| crystal | symmetry | system | functional | result |
|---|---|---|---|---|
| ZnAu₂Sr₂Si₅ | Amm2 | - | r²SCAN | energy of formation -0.36 eV per atom |
| Ni5AuSn6 | R-3 | -2.25% biaxial strain in the (0001) plane, other dimensions held | vdW-DF-cx | density of states within about 0.4 eV of the Fermi level 0.460 states/eV per atom |